Computed values

Na2AgAsTe4 (space group I-4); PBEsol (remark: doubtful: two programs disagree under PBEsol); lowest optical phonon at the zone centre (negative if imaginary): -29.98 cm⁻¹
fluorite-type PtAl2 (space group Fm-3m), +1.12% shear strain between [001] and [110]; PET-MAD-S 1.6 (machine-learned potential); lowest optical phonon at the zone centre (negative if imaginary): 230.0 cm⁻¹